First-principles data

[a tunnelling model on r2SCAN (VASP, relaxed)] B-doped a-Ti0.50Si0.50/Si contact (sample 2, dopant on Si site 1 in plane 5, with 4 Si neighbors): log10 of the specific contact resistivity in Ω·cm² = -9.33
[HSE06 (CP2K, on relaxed structures, test path: True)] elementary oxygen diffusion step along Ge–CH2–Si⁴⁺ in non-crystalline SiO2 with an oxygen vacancy defect (germanium substituted for Si³⁺ and CH2 for oxygen, crossing bridge 38 with a Si–O–Si bond angle of 148 degrees): reaction energy of the hop = -0.416 eV, migration barrier = 1.39 eV
[r2SCAN (VASP, relaxed)] Si hop via Si1+–Si1+–O at the (110) Si/SiO2 interface (model A, strain ε = -0.1%, entry 61, d_Si–Si = 2.31 Å, θ_Si–O–Si = 150°): energy of formation relative to the atom in the silicon crystal = 4.41 eV, reaction energy of the hop = -2.18 eV
[the mean of r2SCAN and BEEF-vdW] oxygen on a monolayer of Pt on Ir(111), after 10 L of O2 at 450 K: E_ads of the last O atoms = -0.636 eV, mean ΔE_ads per adsorbed O atom = -0.567 eV
[HSE06 + SOC] Se-doped a-Ti0.50Si0.50/Si contact (sample 14, dopant on Si site 1 in plane 2, with 4 Si neighbors): E_seg relative to the bulk = -1.83 eV, electron Schottky barrier shift ΔφBn = -0.0521 eV
[PET-MAD (a learned potential)] O hopping along Si⁰-Ge(for Si³⁺)-SiH2(for O) at a Si(111)/SiO2 interface, model E (entry 33: Si-Si 2.43 Å, Si-O-Si 131°) at -3.0% strain: reaction energy of the hop = -0.146 eV, migration barrier = 1.66 eV
[PET-MAD (a learned potential)] a Σ7 twist (0001) grain boundary in Ru with O in hole 1 and S for its roomy atom: per-defect segregation energy = -1.31 eV, γGB = 0.149 J/m2, excess volume per unit area = 0.478 Å
[a tunnelling model on r2SCAN (our DFT code, unrelaxed)] P-doped a-Co0.50Si0.50/Si contact (sample 2, dopant on Si site 3 in plane 3, with 4 Si neighbors): log10 of the specific contact resistivity in Ω·cm² = -9.39
[HSE06] B hopping along Si²⁺-O-Ge(for Si⁴⁺) at a Si(001)/SiO2 interface, model B (across 28: Si-O-Si 158°) at -5.0% strain: energy of formation relative to the atom in the silicon crystal = 2.21 eV, reaction energy of the hop = -0.682 eV
[PET-MAD (a learned potential)] diffusion jump of Sb across Si(III)–O–Ge unit 10 (Ge in place of Si(IV), Si–O–Si angle of 138°) at the interface of SiO2 with (001)-oriented silicon in model B: reaction energy of the hop = -1.24 eV, migration barrier = 0.314 eV
[r2SCAN (VASP, relaxed, k points: 6)] Ga dopant occupying Si site 1 in layer 1 of an amorphous Ti0.50(Si,Ge)0.50 contact to Si0.5Ge0.5 (2 Ge and 2 Si nearest neighbors, sample 11): E_seg relative to the bulk = -0.441 eV, electron Schottky barrier shift ΔφBn = 0.493 eV, ΔV (doped − undoped) = 2.53 Å³
[PET-MAD (a learned potential)] As migration path Ge(on Si3+)-NH(on O)-Si4+ (SiO2/Si(111) interface, model A, across #33, Si-O-Si 149 deg, strain ε = -1.2%): energy of formation relative to the atom in the silicon crystal = 3.45 eV, reaction energy of the hop = 0.780 eV
[a tunnelling model on r2SCAN (our DFT code, on VASP's structure)] wide sample 5 of Si0.5Ge0.5 contacted by amorphous Ti0.50(Si,Ge)0.50 with S substituted for Si at site 4 of plane 5 (coordination: 4 Si): log10 of the specific contact resistivity in Ω·cm² = -9.29
[PET-MAD (a learned potential)] Si hopping along Si⁰-C(for Si²⁺)-O at a Si(001)/SiO2 interface, model B (entry 12: Si-Si 2.34 Å, Si-O-Si 138°) at +4.0% strain: energy of formation relative to the atom in the silicon crystal = 3.00 eV, reaction energy of the hop = -3.34 eV
[PET-MAD (a learned potential)] Σ5(310) boundary in molybdenum with O occupying interstice 1 and C occupying interstice 2: per-defect segregation energy = -2.03 eV, γGB = -2.50 J/m2, excess volume per unit area = 0.718 Å
[LDA (SIESTA, unrelaxed, minimal basis)] Mo Σ3(111) grain boundary with S substituted at the tight site: grain boundary specific resistivity = 0.845 fΩ m²